DFT results

At the r²SCAN level, KCdAu3C6N6 (P312) shows a C11 of 25.0 GPa, a C12 of 16.0 GPa, a C13 of 40.8 GPa, a C33 of 132 GPa, a C44 of 15.3 GPa and a C15 of 5.4 GPa.

According to r²SCAN, Ga2IrEu (Cmcm) has a number of electrons in occupied 4s states per Ga atom of 1.1, an EF-referenced center of mass of the occupied Ga 4s partial DOS of -6.63 eV, a number of electrons in occupied 4p states per Ga atom of 2.0 and an EF-referenced center of mass of the occupied Ga 4p partial DOS of -3.09 eV.

According to HSE06, CsMgRhF6 (Imma) has a calculated energy band gap of 3.65 eV.

At the HSE06 level, CaMnGe (P4/nmm) shows a calculated minimum direct energy gap of 0.60 eV.

According to r²SCAN, Sr3In3Ga2 (Cmcm) has a cell volume per atom of 28.8 Å3/atom.

At the r²SCAN level, Au4In2SnBi (Fmmm) shows a wavelength at the reflectance minimum of 660 nm and a reflectivity at the bottom of the spectral dip of 77 %.

At the r²SCAN level, In3RuLa2 (P63/mmc) shows a number of electrons in occupied 5s states per In atom of 1.0, an EF-referenced center of mass of the occupied In 5s partial DOS of -5.82 eV, a number of electrons in occupied 5p states per In atom of 2.1 and an EF-referenced center of mass of the occupied In 5p partial DOS of -2.56 eV.

At the r²SCAN level, Al5Zn12Sr2 (R-3m) shows a reflectance at a wavelength of 450 nm of 75 %, a reflectance at a wavelength of 550 nm of 75 %, a reflectance at a wavelength of 633 nm of 74 % and a reflectance at a wavelength of 650 nm of 73 %.

At the r²SCAN level, GaPt4La2Si3 (P-4m2) shows an energy width ΔE of the hyperbolic window of 0.00 eV and an average interband ε₂ between 800 and 2500 nm of 34.

According to r²SCAN, Sn2CuRh4Y (R-3m) has a density of states at the Fermi level of 0.34 per eV per atom.

According to r2SCAN+rVV10, C11H12FIN4O3 (P1) has a C11 of 22.0 GPa, a C12 of 8.5 GPa, a C13 of 18.1 GPa, a C22 of 20.8 GPa, a C23 of 8.7 GPa and a C33 of 38.9 GPa.

According to r²SCAN, Al5Ti (P6322) has a wavelength at the reflectance minimum of 480 nm and a reflectivity at the bottom of the spectral dip of 57 %.